When the (10$\bar{1}$0) surface plane of tungsten mononitride (WN) (space group P6$_{3}$mc) (10.0-Å-thick slab) is calculated with DFT-PBE (remark: doubtful: it includes the strain energy of another functional's geometry), the γ$_{surf}$ is 1.0 J/m^2.
When a neutral missing Al atom ($\mathrm{V_{Al}}$) in AlHf (space group P4/mmm) (32-atom supercell, Al-rich conditions) is calculated with DFT (r2SCAN), the formation energy is 2.8 eV.
When the (11$\bar{2}$0) surface plane of gallia (Ga$_{2}$O$_{3}$) (space group R$\bar{3}$) (5.1-Å-thick slab) is calculated with r²SCAN+D4, the ionization potential is 7.5 eV.
We ran DFT-PBEsol on Ge$_{6}$Mo$_{2}$W (space group C222) and found that its computed HOMO-LUMO gap is 0.000 eV.
We ran PET-OMat-S (machine-learned potential) on CoFeNi (space group I4mm) and found that its E$_{f}$ is 0.0 eV per atom.
When 1H-AlCaSi(11$\bar{2}$0) surface (10.5-Å-thick slab) is calculated with DFT-PBE, the mean density of states in a window of roughly ±0.2 eV centred on E$_{F}$ is 0.467 states/eV per atom.
We ran DFT-PBEsol on Ga substituting for Al in Zr2AlAsTe2 (space group P-4m2) (1 in 4) and found that its mean density of states in a window of roughly ±0.4 eV centred on E$_{F}$ is 0.222 states/eV per atom.
When the (11$\bar{2}$0) surface plane of bismuth arsenide (BiAs) (space group R3m) (16.7-Å-thick slab) is calculated with DFT-PBEsol (remark: doubtful: the k-points may have missed a band edge, or a crossing of bands), the computed VBM–CBM gap is 0.2 eV.